Computed values

formula; system; functional; remark; relative energy (monoclinic phase = 0) [meV per formula unit]
tetragonal (P42/nmc) ZrO2 co-doped with 6.25 at.% Si and 6.25 at.% Ti (cation basis); fully relaxed, single Zr28Si2Ti2O64 SQS; r2SCAN; "the same calculation in r2SCAN+rVV10 missed its lab check; the monoclinic phase is strongly distorted"; 0.8